Simulation summary

crystal; space group; system; method; remark; result
2×1 reconstruction of the clean Si(001) surface; -; "reaction Sb (second layer) + Si (top layer) → Sb (top layer) + Si (second layer) (direct exchange between the top two layers; the two bonded atoms swap places directly, with no adatom or vacancy to help), lateral cell area of 2.36 nm²"; r²SCAN+rVV10; "not checked against measurements; a bare dimer is flat rather than buckled in some state"; energy change of the reaction -1.24 eV
a-In–Ga–Zn–O with cation ratio In:Ga:Zn = 2:1:3; -; "O atom (bonded to 1 In, 1 Ga and 1 Zn; 3.82 Å from the defect) at an O vacancy (charge 0; the missing O was bonded to 1 In and 2 Zn; nearest metals In at 1.2 Å, Zn at 2.3 Å, Zn at 2.4 Å, In at 3.0 Å and Zn at 3.1 Å)"; r²SCAN; "not checked against measurements; a learned potential made the glass; includes a lasting rearrangement of the glass; with the core hole its sign may differ"; "O 1s binding energy shift in the initial-state approximation, relative to the O mean in the pristine film -0.10 eV; initial-state O 1s core-level binding energy shift relative to the same atom in the defect-free structure 0.13 eV"
the gas-phase addition VOCl3 + CH3OH → V(CH3O)(OH)Cl3; -; -; transition-state theory with Eckart tunneling on PBE0-D3(BJ)//ωB97X-D3(BJ); "not checked against measurements; may be far slower at low pressure"; "log10 k_HPL at 100 °C (k in cm³/molecule/s) -29.0; log10 k_HPL at 200 °C (k in cm³/molecule/s) -26.0; log10 k_HPL at 300 °C (k in cm³/molecule/s) -24.0; log10 k_HPL at 400 °C (k in cm³/molecule/s) -22.5"
amorphous HfO2 surface bearing 6.7 OH groups per nm²; -; "reaction MoO2Cl2 → MoO2Cl* + Cl* at a full inhibitor layer of butanethiol (bound by BuSH + OH* → C4H9S* + H2O; 3.3 per nm²), slab cell with a surface area of 1.19 nm²"; rev-vdW-DF2//r²SCAN+rVV10; "not checked against measurements; one patch of a glass that a learned potential made"; reaction energy from the separated reactants to the adsorbed products -0.49 eV
amorphous SiBCN with 8% H (modelled as Si28B24N54C8H10); -; reaction Si-N + H2 → Si-H + H-N of one molecule with one Si-N bond, at one 1.75 Å bond picked as typical, with the attacked Si bonded to 4 N, and the leaving N to 1 B and 2 Si at angles of 109° and 129° to the bond; rev-vdW-DF2 on r²SCAN+rVV10 geometries; "barely checked against measurements; the glass is a bond-switching model; this glass's gap and easiest reactions may be those of defects; probably about 0.2 eV too low, to judge by coupled cluster on molecules; the attacked bond doesn't fully break"; "E(TS) − E(free molecule) − E(empty glass) 2.87 eV; reaction barrier measured from the molecule's most stable state beside the bond 2.48 eV"
gas-phase reaction [BCl2I]2 → 2 BCl2I; -; -; ωB97M-V//PBE0-D3(BJ); "not checked against measurements; the dimer is a loose pair"; "298 K dissociation enthalpy 12.3 kJ/mol; ΔG_rxn at 298 K and 1 bar -33 kJ/mol; ΔG_rxn at 500 K and 1 bar -70 kJ/mol; ΔG_rxn at 700 K and 1 bar -107 kJ/mol"
otherwise bare Si(001)-(2×1); -; reaction CH3* + H* → CH4(g) (recombinative desorption) at neighbouring atoms of two dimers in one row (Si-CH3 and Si-H), lateral cell area of 2.36 nm²; RPBE//r²SCAN+rVV10; not checked against measurements; "overall reaction energy, products separated 1.00 eV; reaction energy, final state = products on the surface before desorption 1.08 eV; ΔE_des of the gaseous product -0.08 eV"
Ir_n (n = 3) on an α-cristobalite SiO2(101) slab with 4.9 surface Si-H bonds per nm²; -; minimum-energy geometry found, adsorbate–surface reaction allowed; rev-vdW-DF2; "the same calculation in r2SCAN+rVV10 missed its lab check; it reacts with the surface, and a lower structure may well be missing"; "per-atom energy with the bulk metal as zero 2.48 eV; cohesive energy per atom of the adsorbed cluster, including its bonding to the surface, vs. free atoms (positive = bound) 5.23 eV"
defect complex of W_Ga and H near the interface of amorphous HfO2 on amorphous InGa3Zn2O8; -; at a depth of 1.5 Å in amorphous InGa3Zn2O8 from interface 1; HSE06; "one site in one model; includes a wider rearrangement of the stack; not checked against measurements"; "H dissociation energy to interstitial H 4.9 Å into a-InGa3Zn2O8, EF at the VBM of a-InGa3Zn2O8 0.74 eV; binding energy versus interstitial H 4.9 Å into amorphous InGa3Zn2O8, positive if bound, n-type limit with EF at the a-InGa3Zn2O8 CBM 0.74 eV"
polar orthorhombic (Pca21) HfO2 with Ga on 12.5% of the cation sites and Nb on 12.5% of the cation sites; -; stress-free, one quasi-random Hf24Ga4Nb4O64 cell, lowest unconstrained path found for polarization reversal in 32 formula units; r²SCAN; "not checked against measurements; the saddle is unconfirmed"; polarization reversal barrier 8.5 meV per formula unit
gas-phase ion-pair formation e⁻ + Ir(acac)(C2H4) → Ir(C2H4)⁺ + acac⁻ + e⁻; -; acac: acetylacetonato; r²SCAN-D4//ωB97X-D3(BJ); not checked against measurements; thermodynamic threshold (T = 0 K) 8.67 eV
gas-phase dissociative ionization e⁻ + SeH(OiPr) → Se(OiPr) + H⁺ + 2 e⁻; -; -; CCSD(T)//ωB97X-D3(BJ); not checked against measurements; thermodynamic threshold (T = 0 K) 16.54 eV
corundum (Al2O3); -; N interstitial, q = -1; r²SCAN; -; "average partial charge from Bader analysis of 2 oxygen atoms 2.6 Å away from the defect center -1.68 e; average partial charge from Bader analysis of 2 oxygen atoms 2.7 Å away from the defect center -1.68 e; average partial charge from Bader analysis of 3 oxygen atoms 2.9 Å away from the defect center -1.67 e; Bader atomic charge at a single Al site (distance to defect centre: 2.9 Å) 2.51 e; Bader atomic charge at a single O site (distance to defect centre: 3.1 Å) -1.67 e; Bader atomic charge at a single O site (distance to defect centre: 3.3 Å) -1.67 e"
electron-impact cracking of IrOBr gas to IrO⁺ + Br + 2e⁻; -; -; ωB97M-V//ωB97X-D3(BJ); not checked against measurements; thermodynamic threshold (T = 0 K) 12.67 eV
Si3N4 film on the GaN(1-100) substrate; -; "N atom (bonded to 3 Si at 1.74 to 1.82 Å; 4.8 Å into the amorphous Si3N4 from the interface) in a stack"; PBEsol ΔSCF on HSE06 geometries; "atoms' shifts narrowly missed their lab check; one small model of the interface; includes this model's interface dipole"; "N 1s binding energy shift relative to the average inside the GaN layer -0.21 eV; initial-state N 1s binding-energy shift with respect to the average line position in the GaN interior -0.92 eV; final-state part of the N 1s CLS (vs. GaN interior mean) 0.71 eV"
β-Si3N4; P63/m, hexagonal; C interstitial, charge 0, spin 1, about Cs symmetry, nucleus: N with 3 Si at 1.71 to 1.73 Å, 3.92 Å from the atom with the most spin; DD-PBE0 on HSE06 geometries; -; "isotropic hyperfine parameter A_iso of ¹⁴N 2.48 MHz; b(¹⁴N) in A∥ = a + 2b 0.44 MHz; ¹⁴N nuclear quadrupole coupling constant -2.38 MHz; net spin within the atom's Voronoi cell 0.015 electrons"
C; Fd-3m, cubic; (100) biaxial tension, equal in-plane strains, zero out-of-plane normal stress; RPBE; -; "mean in-plane true stress σ∥ (biaxial ε = 12%) 84.8 GPa; mean in-plane true stress σ∥ (biaxial ε = 14%) 91.6 GPa; mean in-plane true stress σ∥ (biaxial ε = 16%) 96.9 GPa; mean in-plane true stress σ∥ (biaxial ε = 18%) 100.8 GPa; mean in-plane true stress σ∥ (biaxial ε = 20%) 103.4 GPa; mean in-plane true stress σ∥ (biaxial ε = 22%) 105.1 GPa"
antipolar orthorhombic (Pbca) ZrO2 doped with 6.25 cat.% Ti; -; Zr30Ti2O64 SQS supercell, one configuration, matched to the polar phase's (001) plane at -1% biaxial strain, own lowest-energy orientation; HSE06 on r²SCAN+rVV10 geometries; not checked against measurements; "shift of the highest occupied level from its position in the polar Pca2_1 film, using anion alignment -0.12 eV; CBM position referenced to the CBM of the polar Pca21 film, using anion alignment -0.15 eV"
aqueous equilibrium [Co(H2O)6]²⁺ + C10H12N2O8⁴⁻ ⇌ [Co(C10H12N2O8)(H2O)]²⁻ + 5 H2O; -; ligand, in any protonation state: ethylenediaminetetraacetate; r²SCAN-D4/SMD//B3LYP-D4 with 12 explicit outer waters; "the same calculation in ωB97M-V/SMD missed its lab check; the method's mean absolute error on like measurements is 1.9 log units"; log K for binding at 25 °C 36.9
gas-phase reaction TiCl3(OtBu) → TiCl3(OH) + Me2C=CH2; -; -; PBE0-D3(BJ); not checked against measurements; "ΔH^‡(298 K), single step 163.1 kJ/mol; one-step activation entropy at 298 K and 1 bar 10 J/(mol K)"
gas-phase reaction Ir(acac)(cod) → Ir(CH3)(cod) + CH3C(O)CHCO; -; acac: acetylacetonate, cod: 1,5-cyclooctadiene; optB88-vdW//PBE0-D3(BJ); "the same calculation in ωB97M-V missed its lab check on main-group barriers; the saddle lies below the separated products; a bond opens before this saddle, over an unknown barrier"; ΔH‡_298 (single step) 151.7 kJ/mol
a-In–Ga–Zn–O with cation ratio In:Ga:Zn = 2:1:2; -; "Zn atom (neighbours O at 1.91, 1.99, 1.99 and 2.01 Å; nearest metal Zn at 2.83 Å; 3.65 Å from the defect) at interstitial H (charge +1; as a hydroxyl; nearest metals Zn at 2.5 Å, Zn at 2.5 Å, Zn at 2.5 Å, In at 2.6 Å and In at 2.7 Å)"; HSE06 ΔSCF on r²SCAN geometries; "not checked against measurements; a learned potential made the glass; the structure isn't a minimum in HSE06; without the cell's charged background, about 0.2 eV higher per unit of positive charge"; Zn 2p core-level binding energy shift relative to the Zn average in the defect-free film -0.08 eV
gaseous Ti(MeCp)F3; -; name: trifluoro(methylcyclopentadienyl)titanium; ωB97M-V//ωB97X-D3(BJ); not checked against measurements; "first vertical ionization energy 9.57 eV; AIE 9.01 eV; electron affinity at the fixed neutral geometry 0.49 eV; electron affinity E(optimized neutral) − E(optimized anion) 1.32 eV; negative-ion vertical detachment energy 1.92 eV"
short-circuited Ir(001)/BaTiO3(001)/Ir(001) capacitor with a tetragonal P4mm film; -; 16 cation planes thick, ending in TiO2 below and BaO above, fcc Ir strained to fit the film, abrupt single-domain model, polarized away from the top interface; TASK on r²SCAN+rVV10 geometries; "the same calculation in HSE06 missed its lab check; carriers spilled into the film in r2SCAN+rVV10, so barriers and fields reflect a pinned band edge, not the interface"; "electron Schottky barrier height with polarization pointing away from the interface -0.04 eV; conduction-band offset from the electrode Fermi level (P toward the interface) -0.20 eV; hole SBH at the interface on the tail side of the polarization vector 2.65 eV; hole SBH at the interface on the head side of the polarization vector 2.82 eV"
HCN adsorbed on Ni/Si-terminated NiSi(010) (axes b < a < c); -; -; rev-vdW-DF2; this method missed its lab check; "adsorption energy, with more negative values meaning stronger binding -1.77 eV; E_form (ref. CH4(g), NH3(g), H2(g)) 1.44 eV"
the gas-phase dissociative electron attachment e⁻ + SeMe(SH) → SeMe + SH⁻; -; -; CCSD(T)//ωB97X-D3(BJ); not checked against measurements; thermodynamic threshold (T = 0 K) 0.12 eV
neutral Y atom interacting with a neutral Rh atom in vacuum; -; lowest electronic state found, unrestricted calculation; scalar-relativistic MP2; unlike r2SCAN's; "net unpaired electron count at an internuclear distance of 0.5 Å 0.00; net unpaired electron count at an internuclear distance of 0.7 Å 0.00"
B1-MgO/B1-CaO (110) superlattice; -; 3 and 1 cation planes in turn, stress-free, space group Pmmm, pseudocubic axes a ≤ b; LDA; the same calculation in r2SCAN+rVV10 missed its lab check; "frequency of the a-polarised soft phonon 171 cm⁻¹; soft-mode wavenumber along b 171 cm⁻¹; soft-mode frequency ωs in the c direction 247 cm⁻¹; soft-mode share of the a-axis lattice permittivity 0.33; relative weight of the soft mode in the phonon part of the permittivity (E ∥ b) 0.33; soft-mode fraction of the ionic dielectric constant along c 0.49"
Σ75 (7-51)[11-2] symmetric tilt grain boundary in rock-salt TiC; -; -; LAK + Landauer transport; the same calculation in r2SCAN missed its lab check on pure metals' clean boundaries; "resistance-area product 6.65 fΩ m²; average probability of electron reflection 68.4 %; Landauer–Büttiker conductance per unit area 0.1028 ×10¹⁵ S/m²"
HI/Rh(111), clean surface; -; intact molecule, surface coverage 1.01 nm^-2; RPBE; at best metastable, as a reacted form is lower in r2SCAN+rVV10; shortest I(adsorbate)-Rh(surface) bond length 2.71 angstrom
pristine W(110); -; "triethylaluminium adsorbed on a full inhibitor layer of (dimethylamino)trimethylsilane (bound by SiMe3(NMe2) → SiC5H14N* + ½ H2; 2.0 per nm²), slab cell with a surface area of 1.48 nm²"; optB88-vdW//r²SCAN+rVV10; not checked against measurements; molecular adsorption energy, E(surface + molecule) − E(surface) − E(molecule) -0.76 eV
bare Cu(111) surface; -; "C atom (bonded to H and 2 C; one of 5 alike) of intact adsorbed PhSH, areal coverage of 1.14 per square nanometer"; RPBE ΔSCF on r²SCAN+rVV10 geometries; not checked against measurements; core-level C 1s binding-energy shift (relative to C bonded to H and 2 C in gaseous PhSH, 1.39 and 1.39 Å from its heavy neighbours, after adding the adsorbate-free surface's work function) -1.15 eV